First-principles data

HSE06 predicts that the (1 1 1) facet of monoclinic BaMgCoF6 (space group C2/c) (F termination above Co and F, from the bulk band edges) has an electron affinity of 1.76 eV.